compound	case	functional	remark	log10(k/s⁻¹) from the adsorbed state at 800 °C
H/Si(110) surface, H-covered everywhere but the reaction site	reaction SiCl4(g) → SiCl3* + Cl* (dissociative adsorption) at two top atoms that surface each other across a trough (bare Si and bare Si), slab model with a 1.25 nm² lateral cell	transition-state theory on r2SCAN+rVV10	this method missed its lab check on barriers	9.3